Calculated properties

According to r²SCAN+rVV10//rev-vdW-DF2, the molybdenum (110) surface with adsorbed CH (surface cell area 1.12 nm²) has a mean formation energy per adsorbate (14.3 per nm², against CH4(g) and H2(g)) of 1.23 eV.